First-principles data

LAK ΔSCF on r2SCAN geometries gives an In atom (with a share of the trapped electrons; neighbours O at 2.19, 2.25, 2.25, 2.31 and 2.32 Å; nearest metal In at 2.85 Å; 3.73 Å from the defect) at an O vacancy holding one H (charge -1; as H on metal; the missing O was bonded to 1 In and 2 Ga; nearest metals Ga at 1.9 Å, Ga at 2.0 Å, In at 2.3 Å, In at 3.0 Å and Zn at 3.5 Å) in amorphous indium gallium zinc oxide with an atomic ratio of In:Ga:Zn = 2:1:1 (remark: not checked against measurements; a learned potential made the glass; it may ionize in a larger cell; metals trap two of the electrons, and in HSE06 such forms are almost never as stable as charge +1; without the cell's charged background, about 0.2 eV higher per unit of positive charge) a core-level In 3d binding-energy shift (relative to its element's mean in the defect-free film) of -0.45 eV. r2SCAN molecular dynamics gives one impact of a neutral 50 eV Ar atom on fluorinated monoclinic HfO2(-111), with 18.3 F per nm² (incident at 75° from the normal, on a line that passes 1.62 Å from F 0.6 Å above the top and 1.93 Å from F 1.8 Å above the top, slab at 0 K, depths below the host's highest atom, negative above it) (remark: one trajectory, not a mean) a gain in potential energy (at 25.9 fs) of 0.35 eV, a gain in potential energy (at 30.1 fs) of 0.58 eV, a gain in potential energy (at 51.8 fs) of 2.70 eV, a gain in potential energy (at 70.3 fs) of 8.03 eV, a gain in potential energy (at 88.8 fs) of 6.26 eV and a gain in potential energy (at 113 fs) of 7.09 eV. r2SCAN gives a vacant O site (Va_O) in tetragonal O4SiZr (I41/amd, no. 141) (μ_tot(q = +2) = 0 μB, μ_tot(q = +1) = 1 μB) (remark: one charge is never the lowest (negative U); one vibration describes it poorly; such barriers missed their lab check, and real ones can be far lower) a classical capture barrier from the configuration-coordinate curves (hole capture at charge +1) of 0.02 eV and a Marcus capture barrier (hole capture at charge +1) of 0.04 eV. PBEsol gives polar orthorhombic ZrO2 (space group Pca2₁) (epitaxial constraint: polar phase (011), biaxial strain +1%, orientation chosen by lowest energy for this phase) (remark: not checked against measurements) a shortest edge of the pseudocubic cell of 5.051 Å, a middle edge of the pseudocubic cell of 5.078 Å and a longest edge of the pseudocubic cell of 5.309 Å. r2SCAN+rVV10 predicts that an O vacancy near the interface between amorphous HfO2 and monolayer MoS2, HfO2 on top (2.1 Å into the amorphous HfO2 from interface 1, total charge +1, reaction: H in the O vacancy → the vacancy + H on a nearby anion) (remark: one path at one site in one model; may include a change elsewhere in the stack; not checked against measurements) has a forward barrier of 2.47 eV. r2SCAN-D4/SMD//B3LYP-D4 gives the aqueous cleavage of the Si-B bond of Si(OH)3-BH3⁻ (a cluster model of boron-doped silicon) by F⁻ (3 further explicit waters, etchant at 1 mol/L, dissociative path) (remark: this method missed its lab check; continuum solvation is poor at so high a charge) a Gibbs energy of the reactant complex relative to the separated reactants (25 °C) of 24.3 kJ/mol, a Gibbs energy of the first transition state relative to the separated reactants (H transfer, 25 °C) of 126.4 kJ/mol, a Gibbs energy of the first intermediate relative to the separated reactants (with the bond whole, 25 °C) of 37.6 kJ/mol, a Gibbs energy of the second transition state relative to the separated reactants (3 H transfers, 25 °C) of 57.2 kJ/mol, a Gibbs energy of the second intermediate relative to the separated reactants (with the bond broken and nothing in its place, 25 °C) of 38.3 kJ/mol and a Gibbs energy of the third transition state relative to the separated reactants (Si-F forms, 25 °C) of 65.7 kJ/mol. r2SCAN predicts that Al-site Rh (Rh_Al) in tetragonal AlInP2 (P-4m2, no. 115) (remark: the spin is unsure) has a unpaired electrons (charge +2) of 0.0. r2SCAN+rVV10 predicts that the band of the bend of CH bonded to two C and O (mixed with the umbrella of CH3 bonded to C; 2 modes per cell) at the reacting site before the step O-AlMe(OiPr)* + H2O → O-Al(OH)(OiPr)* + CH4 (earlier: AlMe2(OiPr) monomer binds at O-H and loses Me as CH4) on InGaZnO4 (amorphous, surface OH: 6.9 nm⁻²) (lateral cell size 1.2 nm²) (remark: such values missed their lab check in r2SCAN+rVV10; one small patch, and a learned potential made the glass) has a harmonic wavenumber of the band's lowest mode of 1357 cm-1 and a harmonic wavenumber of the band's highest mode of 1375 cm-1. r2SCAN gives S on O's site in β-Ga2O3 (C2/m) (on the O site with 3 Ga neighbours at a mean 1.91 Å, net spin 1 μB at charge +1 and 0 μB at charge 0) (remark: one charge is never the lowest (negative U); the host also self-traps holes; from an extrapolated curve; such barriers missed their lab check, and real ones can be far lower) a classical capture barrier from the configuration-coordinate curves (hole capture at charge 0) of 0.04 eV and a Marcus capture barrier (hole capture at charge 0) of 0.05 eV. r2SCAN gives an O atom (bonded to 1 In and 2 Ga; 3.99 Å from the defect) at interstitial H (charge -1; as H on metal; nearest metals Ga at 1.6 Å, Ga at 1.9 Å, Ga at 2.6 Å, Ga at 2.9 Å and Ga at 3.0 Å) in a-In-Ga-O (cation ratio In:Ga = 1:5) (remark: not checked against measurements; a learned potential made the glass; usually not the lowest form at this charge; without the cell's charged background, about 0.2 eV higher per unit of positive charge; with the core hole its sign may differ) an initial-state O 1s binding-energy shift (relative to its element's mean in the defect-free film) of -0.29 eV and an initial-state O 1s binding-energy shift (relative to the same atom without the defect) of -0.11 eV. PBEsol predicts that the band of the symmetric N-H stretch of NH2 bonded to Hf (the higher in wavenumber of 2 such; one mode per cell) at the reacting site before the step N-HfCl(NH2)2* + NH3 → N-Hf(NH2)3* + HCl (earlier: HfCl4 binds at N-H and loses Cl as HCl, then NH3 replaces the grafted group's Cl with NH2, releasing HCl (twice)) on (0001)-oriented β-Si3N4 with 6.0 NH2 and 6.0 NH surface species per nm² (lateral cell size 1.5 nm²) (remark: not checked against measurements; rough, from few k-points) has an infrared intensity (per cell, summed over both in-plane directions) of 19 km/mol. r2SCAN gives an In atom (neighbours O at 2.08, 2.11, 2.12, 2.16 and 2.16 Å; nearest metal Ga at 3.10 Å; 5.75 Å from the defect) at an O vacancy holding one H (charge 0; as H on metal; the missing O was bonded to 1 In, 1 Ga and 1 Zn; nearest metals In at 1.9 Å, Ga at 1.9 Å, Zn at 2.3 Å, Ga at 3.5 Å and Ga at 3.7 Å) in amorphous indium gallium zinc oxide with an atomic ratio of In:Ga:Zn = 1:4:1 (remark: a learned potential made the glass; it may ionize in a larger cell; this form is never the stable one in HSE06) a net s spin on the atom (in its PAW sphere) of 0.011 electrons, a net p spin on the atom (in its PAW sphere) of 0.002 electrons and a net d spin on the atom (in its PAW sphere) of 0.000 electrons. LDA predicts that perovskite CaTiO3 with 1 Cd for Ca in 8 formula units (stress-free, space group Pm, pseudocubic axes a ≤ b ≤ c) (remark: not checked against measurements; the perovskite cell's tilts and polarity may come from its cation order; includes local shifts around the defects) has a mean polar displacement of Ti along a of 0.000 Å, a mean polar displacement of Ti along b of 0.023 Å and a mean polar displacement of Ti along c of 0.040 Å. HSE06 ΔSCF on r2SCAN geometries predicts that an O atom (neighbours Ga at 1.83 Å (which has 4 O), In at 2.12 Å (5 O), In at 2.17 Å (5 O); 2.51 Å from the defect) at an O vacancy holding one H (charge +1; as H on metal; the missing O was bonded to 2 In and 1 Ga; nearest metals Ga at 1.7 Å, In at 2.1 Å, In at 2.3 Å, Ga at 3.4 Å and Ga at 3.5 Å) in a-In-Ga-O (cation ratio In:Ga = 1:2) (remark: not checked against measurements; a learned potential made the glass; without the cell's charged background, about 0.2 eV higher per unit of positive charge) has a core-level O 1s binding-energy shift (relative to its element's mean in the defect-free film) of 0.03 eV. harmonic transition-state theory on r2SCAN+rVV10//rev-vdW-DF2 gives the reaction Mo((CH3)3CN)2(N(CH3)2)2* → Mo((CH3)3CN)2(N(CH3)2)* + N(CH3)2* on Mo(110) precovered with 2.3 (CH3)3CN per nm² (simulation cell of 1.75 nm² in the surface plane) (remark: the same calculation in rev-vdW-DF2 missed its lab check on clean surfaces' barriers; may be too fast, as any rise to the separated fragments isn't counted) a log10 of the forward rate constant in s⁻¹ (200 °C) of 7.8, a log10 of the forward rate constant in s⁻¹ (300 °C) of 8.7, a log10 of the forward rate constant in s⁻¹ (400 °C) of 9.3 and a log10 of the reaction probability per collision from the gas (300 °C, if the layer doesn't block it) of 0.0. r2SCAN gives bismuth interstitial in amorphous W50Si20N30 (initial guess: largest voids, structure relaxed, mean across sites) (remark: not checked against measurements; a learned potential made the glass) a solution energy (against bulk Bi) of 2.44 eV.